| Formula | Space group | Functional | Result |
|---|---|---|---|
| cubic K2SCl6 | Fm-3m, No. 225 | r2SCAN+rVV10 | mean Bader basin volume V_Bader of K 20.9 Å^3; mean Bader basin volume V_Bader of S 11.6 Å^3; mean Bader basin volume V_Bader of Cl 28.2 Å^3 |
| orthorhombic Ir6W5V | Immm, No. 71 | r²SCAN | mean Bader basin volume V_Bader of V 9.1 Å^3; mean Bader basin volume V_Bader of W 13.2 Å^3; mean Bader basin volume V_Bader of Ir 16.9 Å^3 |
| tetragonal In3Pd4MgBa2 | P-4m2, No. 115 | r²SCAN | mean Bader basin volume V_Bader of Ba 27.2 Å^3; mean Bader basin volume V_Bader of Mg 8.8 Å^3; mean Bader basin volume V_Bader of Pd 28.1 Å^3; mean Bader basin volume V_Bader of In 23.3 Å^3 |
| orthorhombic Co2ScGeC | Cmcm, No. 63 | r²SCAN | mean Bader basin volume V_Bader of Sc 10.3 Å^3; mean Bader basin volume V_Bader of Co 12.1 Å^3; mean Bader basin volume V_Bader of Ge 15.6 Å^3; mean Bader basin volume V_Bader of C 12.4 Å^3 |
| tetragonal CoGdC | P42/mmc, No. 131 | r²SCAN | mean Bader basin volume V_Bader of Gd 16.6 Å^3; mean Bader basin volume V_Bader of Co 16.9 Å^3; mean Bader basin volume V_Bader of C 13.5 Å^3 |
| trigonal CeCaLi6O6 | P-31c, No. 163 | r²SCAN | mean Bader basin volume V_Bader of Li 3.1 Å^3; mean Bader basin volume V_Bader of Ca 11.4 Å^3; mean Bader basin volume V_Bader of Ce 15.8 Å^3; mean Bader basin volume V_Bader of O 18.2 Å^3 |
| Pt2AgB | R-3m | r²SCAN | mean Bader basin volume V_Bader of Pt 17.4 Å^3; mean Bader basin volume V_Bader of Ag 17.3 Å^3; mean Bader basin volume V_Bader of B 5.5 Å^3 |
| tetragonal AlZn7Y2 | P-4m2, No. 115 | r²SCAN | mean Bader basin volume V_Bader of Y 16.6 Å^3; mean Bader basin volume V_Bader of Zn 18.8 Å^3; mean Bader basin volume V_Bader of Al 13.0 Å^3 |
| tetragonal AcTeCl | P4/nmm, No. 129 | r2SCAN+rVV10 | mean Bader basin volume V_Bader of Ac 24.8 Å^3; mean Bader basin volume V_Bader of Te 42.7 Å^3; mean Bader basin volume V_Bader of Cl 25.0 Å^3 |
| hexagonal SnY6Sb2 | P-62m, No. 189 | r2SCAN+rVV10 | mean Bader basin volume V_Bader of Y 20.9 Å^3; mean Bader basin volume V_Bader of Sn 43.2 Å^3; mean Bader basin volume V_Bader of Sb 43.6 Å^3 |
| tetragonal ZnAu4Ca2Ge3 | P-4m2, No. 115 | r²SCAN | mean Bader basin volume V_Bader of Ca 14.5 Å^3; mean Bader basin volume V_Bader of Au 25.4 Å^3; mean Bader basin volume V_Bader of Zn 15.1 Å^3; mean Bader basin volume V_Bader of Ge 18.9 Å^3 |
| orthorhombic Sn2Sc | Cmmm, No. 65 | r²SCAN | mean Bader basin volume V_Bader of Sc 13.0 Å^3; mean Bader basin volume V_Bader of Sn 29.1 Å^3 |